* Fe2P-type Pt2Ge: HSE06 hybrid DFT computed band gap Eg 0.00 eV
* WNi8 in No. 139, uniaxial [100] strain of -1.2%: PET-OMat-S (machine-learned potential) volume per atom 11.2 Å3/atom
* Sr2PtAl in No. 160: mBEEF near-Fermi-level density of states (DOS, window half-width ≈ 0.2 eV) 0.786 states/eV per atom, avg. Fermi velocity vF 4.403 10⁵ m/s
* Ga2S2Te in I41md, -3% biaxial strain in the (110) plane, other dimensions held: DFT (PBEsol) CBM effective mass 0.33 m_e
* RaMnTeO6 in No. 149, external pressure of 6 GPa: HSE06 hybrid DFT net magnetic moment μ 0.33 μ_B/atom
* C6H5N3OS in P21, at 6 GPa: r²SCAN+D3(BJ) lowest optical phonon frequency at Γ (imaginary shown as negative) 60.68 cm⁻¹
* Ge5Si4C in No. 44: r2SCAN meta-GGA lattice constant a 3.758 Å, lattice parameter b 3.802 Å, cell length c 26.85 Å, theoretical density 4.219 g/cc, nearest-neighbor distance averaged over all atoms 2.288 Å, shortest Ge–neighbor distance in the first coordination shell 2.189 Å
* BaRuPtO6 in No. 149: r2SCAN meta-GGA lattice constant a 5.278 Å, cell length c 5.640 Å, theoretical density 6.461 g/cc, nearest-neighbor distance averaged over all atoms 2.023 Å
* Na3Ba3Sb2Bi in No. 189, +2.4% shear deformation between [11-20] and [0001]: r2SCAN meta-GGA harmonic average of the effective mass of holes over crystal directions 0.284 m_e, elastic strain energy 1.527 meV/atom, shearing stress 0.566 GPa
* InGaN2 in No. 160: r2SCAN meta-GGA volume per atom 13.5 Å3/atom
* Ni3AuIn2 in No. 191: PET-OMat-S (machine-learned potential) heat of formation -0.05 eV/atom
* Y2BiTe in No. 227: SevenNet-0 (machine-learned potential) volume per atom 30.5 Å3/atom
* Sn2HfF8 in No. 12: PET-MAD-S 1.6 (machine-learned potential) (remark: doubtful: it includes the strain energy of another functional's geometry) heat of formation -3.15 eV/atom
* Sn3Sb2Se6 in No. 162, +0.75% shear deformation between [11-20] and [0001]: DFT-LDA near-Fermi-level density of states (DOS, window half-width ≈ 0.4 eV) 0.146 states/eV per atom
* C2H6N4S2 in P21/c: r²SCAN+D3(BJ) computed band gap Eg 1.93 eV
* CsRbPdC2 in No. 156: MACE-MPA-0 (machine-learned potential) heat of formation -0.03 eV/atom